Simulation summary

tetragonal CoZr2 (I4/mmm, tetragonal); PET-OMat-S (machine-learned potential); Voigt–Reuss–Hill shear modulus 36.45 GPa; VRH-averaged elastic modulus E 98.51 GPa; elastic constant C11 189.2 GPa; elastic constant C12 74.25 GPa; elastic constant C13 82.39 GPa; elastic constant C33 143.0 GPa
tetragonal C4GePb2Si3 (I-4m2, tetragonal); MACE-MPA-0 (machine-learned potential) (remark: doubtful: it relaxed to a cell whose proportions differ from the given one's by over 8%); Voigt–Reuss–Hill shear modulus 43.47 GPa; VRH-averaged elastic modulus E 117.4 GPa; elastic constant C11 207.7 GPa; elastic constant C12 64.84 GPa; elastic constant C13 112.4 GPa; elastic constant C33 184.1 GPa
fluorite-type mercury(II) fluoride; r²SCAN; Voigt–Reuss–Hill shear modulus 20.10 GPa; VRH-averaged elastic modulus E 56.74 GPa; elastic constant C11 158.9 GPa; elastic constant C12 81.17 GPa; elastic constant C44 12.50 GPa; ω_max(Γ) of the simulation cell 374.9 cm^-1
In2Ga3P3As2 (R3m); PET-OMAD-S (machine-learned potential); Voigt–Reuss–Hill shear modulus 33.60 GPa; VRH-averaged elastic modulus E 86.12 GPa; elastic constant C11 115.5 GPa; elastic constant C12 42.88 GPa; elastic constant C13 35.26 GPa; elastic constant C33 134.6 GPa